| Compound | System | Theory | Remark | Thermodynamic energy threshold E_thr at 0 K [eV] |
|---|---|---|---|---|
| gas-phase electron–NiCl₂(PH₃) collision process yielding the NiCl(PH₃)⁺ fragment ion, a neutral Cl atom and 2 free electrons | - | PBE0-D3(BJ)//ωB97X-D3(BJ) | not checked against measurements | 11.16 |
| gas-phase dissociative ionization e⁻ + Mo(cod) → Mo⁺ + cod + 2 e⁻ | cod: 1,5-cyclooctadiene | r2SCAN-D4//ωB97X-D3(BJ) | not checked against measurements | 9.26 |
| the gas-phase dissociative electron attachment e⁻ + Zn(SiMe3) → Zn + SiMe3⁻ | - | CCSD(T)//ωB97X-D3(BJ) | not checked against measurements | -0.28 |
| electron-induced loss of a singly charged chlorine cation from gas-phase AlFCl₂ leaving neutral AlFCl and 2 free electrons | - | r2SCAN-D4//ωB97X-D3(BJ) | not checked against measurements | 17.91 |
| dissociative electron capture by gaseous AsO₂F to give AsOF⁻ and atomic oxygen | - | ωB97M-V//ωB97X-D3(BJ) | not checked against measurements | 1.19 |
| SH⁻ formation from SiCl₃(SH) by gas-phase DEA with loss of neutral SiCl₃ | - | B2GP-PLYP-D3(BJ)//ωB97X-D3(BJ) | not checked against measurements | 1.57 |
| gas-phase dissociative ionization e⁻ + Y(vinyl)Cl2 → Y(vinyl)Cl + Cl⁺ + 2 e⁻ | - | r2SCAN-D4//ωB97X-D3(BJ) | not checked against measurements | 18.41 |
| gas-phase electron–CH₃CHF₂ collision process yielding the CH₃CF₂⁺ fragment ion, a neutral H atom and 2 free electrons | parent molecule: 1,1-difluoroethane | PBE0-D3(BJ)//ωB97X-D3(BJ) | - | 11.84 |
| electron-induced loss of a singly charged chlorine cation from gas-phase SiCl(NH₂)₂ leaving neutral Si(NH₂)₂ and 2 free electrons | - | r2SCAN-D4//ωB97X-D3(BJ) | not checked against measurements | 16.07 |
| BCl₂ + O⁻ channel of DEA to gaseous BOCl₂ | - | ωB97M-V//ωB97X-D3(BJ) | not checked against measurements | 4.44 |
| NH₂⁻ formation from SnH(NH₂)₃ by gas-phase DEA with loss of neutral SnH(NH₂)₂ | - | PBE0-D3(BJ)//ωB97X-D3(BJ) | not checked against measurements | 2.46 |
| the gas-phase dissociative ionization e⁻ + MoCl5(NH2) → MoCl4(NH2)⁺ + Cl + 2 e⁻ | - | PBE0-D3(BJ)//ωB97X-D3(BJ) | not checked against measurements | 10.06 |
| the gas-phase dissociative electron attachment e⁻ + ZnCl(OAc) → ZnCl⁻ + OAc | - | B2GP-PLYP-D3(BJ)//ωB97X-D3(BJ) | not checked against measurements | 2.22 |
| dissociative electron capture by gaseous InOI to give InO⁻ and atomic iodine | - | r2SCAN-D4//ωB97X-D3(BJ) | not checked against measurements | 0.07 |
| gas-phase ion-pair formation e⁻ + InO(OH) → InO⁺ (as loosely held pieces) + OH⁻ + e⁻ | - | r2SCAN-D4//ωB97X-D3(BJ) | not checked against measurements | 10.54 |
| electron-induced loss of a singly charged chlorine cation from gas-phase GaCl₂(OCH₂CF₃) leaving neutral GaCl(OCH₂CF₃) and 2 free electrons | - | PBE0-D3(BJ)//ωB97X-D3(BJ) | not checked against measurements | 17.11 |
| gas-phase dissociative electron attachment e⁻ + SiCpF → SiCp + F⁻ | - | ωB97M-V//ωB97X-D3(BJ) | not checked against measurements | 3.07 |
| the gas-phase dissociative ionization e⁻ + YH2(NH2) → YH2⁺ + NH2 + 2 e⁻ | - | ωB97M-V//ωB97X-D3(BJ) | not checked against measurements | 10.56 |
| gas-phase electron–SiClI₃ collision process yielding the SiI₃⁺ fragment ion, a neutral Cl atom and 2 free electrons | - | ωB97M-V//ωB97X-D3(BJ) | not checked against measurements | 11.58 |
| polar dissociation of an isolated MoO₂I₂ molecule to MoO₂I⁺ and I⁻ by electron impact | - | B2GP-PLYP-D3(BJ)//ωB97X-D3(BJ) | not checked against measurements | 8.94 |
| dissociative electron attachment to gas-phase CdH yielding H⁻ and Cd | - | B2GP-PLYP-D3(BJ)//ωB97X-D3(BJ) | not checked against measurements | 0.11 |
| gas-phase dissociative ionization e⁻ + ZnMe(NEtMe) → ZnMe⁺ + NEtMe + 2 e⁻ | - | r2SCAN-D4//ωB97X-D3(BJ) | not checked against measurements | 10.25 |
| the gas-phase dissociative ionization e⁻ + NiS → Ni + S⁺ + 2 e⁻ | - | PBE0-D3(BJ)//ωB97X-D3(BJ) | not checked against measurements | 13.75 |
| gas-phase dissociative electron attachment e⁻ + Ni(CO)2(CNMe) → Ni(CO)2⁻ + CNMe | CNMe: methyl isocyanide | r2SCAN-D4//ωB97X-D3(BJ) | not checked against measurements; the double hybrid and the other functionals disagree | 1.07 |